Computed values

1. wurtzite AlN in P63mc, Zr on Al's site next to a vacancy of Al, charge -1, spin 1/2, about C1 symmetry: PBEsol on HSE06 geometries combined contribution of all aluminum atoms to the net spin magnetisation 0.03 electrons, combined contribution of all nitrogen atoms to the net spin magnetisation 0.97 electrons, combined contribution of all zirconium atoms to the net spin magnetisation 0.00 electrons